DFT results

Within SevenNet-l3i5 (machine-learned potential), FeAsP (P2/m) is found to have a shear modulus (Hill average) of 62.43 GPa, a Young's modulus (Hill average) of 166.0 GPa, a Poisson's ratio (Hill average) of 0.330, a longitudinal speed of sound in a polycrystal of 6.191 km/s, a transverse speed of sound in a polycrystal of 3.121 km/s and an elastic Debye temperature of 432.6 K.